Simulation summary

The 193Ir Mössbauer effect in orthorhombic IrRhMg6 (Pmm2) was studied in DFT (r2SCAN), where its Ir isomer shift relative to Ir metal equals 0.59 mm/s.
The 193Ir Mössbauer effect in monoclinic In2IrY8 (C2/m) was studied in DFT (r2SCAN), where its Ir isomer shift relative to Ir metal equals 2.57 mm/s.
Within DFT (r2SCAN), the 193Ir Mössbauer effect in orthorhombic IrNi2S4 (Imma) is found to have an Ir isomer shift relative to Ir metal of -0.37 mm/s.
Within DFT (r2SCAN), the 193Ir Mössbauer spectrum of IrPt (R-3m) is found to have an Ir isomer shift relative to Ir metal of -0.11 mm/s.
Within DFT (r2SCAN), the 193Ir Mössbauer spectrum of Y2IrSi (Amm2) is found to have an Ir isomer shift relative to Ir metal of 1.68 mm/s.
Within DFT (r2SCAN), the 193Ir Mössbauer effect in tetragonal In2PdIr (P4/mmm) is found to have an Ir isomer shift relative to Ir metal of -1.24 mm/s.
Within DFT (r2SCAN), the 193Ir Mössbauer spectrum of Y3RhIr2In3 (P-62m) is found to have an Ir isomer shift relative to Ir metal of 1.36 mm/s.
Within DFT (r2SCAN), the 193Ir Mössbauer effect in tetragonal Ir4NiCr3 (I4/mmm) is found to have an Ir isomer shift relative to Ir metal of 1.06 mm/s.
The 193Ir Mössbauer spectrum of NbRh6Ir2 (C2/m) was studied in DFT (r2SCAN), where its Ir isomer shift relative to Ir metal equals 0.84 mm/s.
The 193Ir Mössbauer effect in tetragonal GaIrRhTa (I-4m2) was studied in DFT (r2SCAN), where its Ir isomer shift relative to Ir metal equals 0.27 mm/s.
The 193Ir Mössbauer effect in monoclinic IrYCa (C2/m) was studied in DFT (r2SCAN), where its Ir isomer shift relative to Ir metal equals 2.35 mm/s.
The 193Ir Mössbauer spectrum of IrCu4Zn4 (I4/mmm) was studied in DFT (r2SCAN), where its Ir isomer shift relative to Ir metal equals -0.53 mm/s.